Calculated properties

With PBEsol on r²SCAN geometries, we obtain for Bi diffusing by the vacancy mechanism in TaSi2 [P6222] (occupying the Si lattice site, associated with a missing Si atom) (remark: the same calculation in r2SCAN missed its lab check) an activation energy of diffusion at a fixed vacancy concentration of 0.53 eV.

With RPBE on r²SCAN geometries, we obtain for Os migration by the vacancy mechanism in Ti2AlN [P63/mmc] (on Al's site, paired with a vacancy of Al) (remark: the same calculation in r2SCAN missed its lab check) an activation energy of diffusion at a fixed vacancy concentration of 0.91 eV.

Calculations on Be diffusing by the vacancy mechanism in RuTi [Pm-3m] (occupying the Ru lattice site, associated with a missing Ru atom) with r2SCAN (remark: this method missed its lab check; a structure wasn't relaxed in its final electronic state; an upper bound) yield an activation energy of diffusion at a fixed vacancy concentration of 4.15 eV.

With PBEsol on r²SCAN geometries, we obtain for Be diffusing by the vacancy mechanism in MoC [P-6m2] (occupying the Mo lattice site, associated with a missing Mo atom) (remark: the same calculation in r2SCAN missed its lab check) an activation energy of diffusion at a fixed vacancy concentration of 2.26 eV.